Computed values

Within DFT-PBE, karrooite (magnesium dititanate) is found to have a single-crystal elastic constant C33 of 240 GPa, a single-crystal elastic constant C44 of 72.3 GPa and a single-crystal elastic constant C66 of 51.6 GPa.